{"formula": "H4CoO2Br2", "sg": "#12", "case": "neutral Co antisite on the Br site, 27-atom supercell", "xc": "HSE06", "calculated gap between filled and empty levels [eV]": 2.160, "net spin moment of the cell [μB]": 11, "largest spin moment on one atom [μB]": 2.626}
{"formula": "Y5S6(010) surface", "sg": "#12", "case": "11.5 Å slab", "xc": "r²SCAN+SOC", "calculated band gap [eV]": 0.00}
{"formula": "ordered InTe0.5Se0.5", "sg": "#8", "xc": "r²SCAN+D4", "mean electron effective mass [electron masses]": 0.19}
{"formula": "Ag6Al", "sg": "R-3", "xc": "PBEsol", "formation energy [eV per atom]": -0.06}
{"formula": "BaAu2GaGe(100) surface", "sg": "#129", "case": "4.6 Å slab", "xc": "PET-OMat-S (machine-learned potential)", "surface energy [J/m²]": 0.53}
{"formula": "ordered In0.6Ga0.4P0.4As0.6(010) surface", "sg": "#8", "case": "4.1 Å slab", "xc": "MACE-MPA-0 (machine-learned potential)", "surface energy [J/m²]": 0.45}
{"formula": "Ni7RuSi12", "sg": "#21", "xc": "MACE-MPA-0 (machine-learned potential)", "highest zone-centre vibration of the computed cell [cm⁻¹]": 416.2}
{"formula": "YScAuAg", "case": "(110)-cut slab, thickness: approx. 10 Å", "xc": "HSE06", "work function [eV]": 3.44}
{"formula": "BaSc4Al5", "sg": "#123", "case": "Al-site Sn (site 3 of 3), sublattice concentration 1/20", "xc": "PBEsol", "density of states within about 0.4 eV of the Fermi level [states/eV per atom]": 0.638}
{"formula": "CsCdInP2(100) surface", "sg": "#12", "case": "13.7 Å slab", "xc": "PBEsol", "surface energy [J/m²]": 0.28}
{"formula": "TiClI2", "sg": "Ama2", "case": "neutral Ti vacancy, 32-atom cell", "xc": "rVV10", "density of states within about 0.4 eV of the Fermi level [states/eV per atom]": 0.749, "spin polarisation near the Fermi level [%]": 9.99, "net spin moment of the cell [μB]": 0.574, "largest spin moment on one atom [μB]": 0.321}
{"formula": "CrB-type tantalum monoboride", "case": "Ta-site Cd, sublattice concentration 1/14", "xc": "WC", "density of states within about 0.4 eV of the Fermi level [states/eV per atom]": 0.242}